Computed values

Q: What does the study of a defect in HSE06 (with r2SCAN's lattice and size correction) give for fluorine replacing oxygen in barium hexatitanate (P-1, #2)?
A: The ionisation energy of the defect's deepest level with respect to the nearer band edge (HSE06) is 0.65 eV and the dopant donor ionisation energy from the conduction-band edge calculated with HSE06 is 0.65 eV.

Q: What does HSE06 give for SrCa3V12O32 (C2/m) (remark: the magnetic order is undecided)?
A: The largest local moment is 0.77 μ_B, the net magnetization is 0.07 T and the energy change from FM to the most stable non-FM ordering is 0.0 meV per magnetic atom.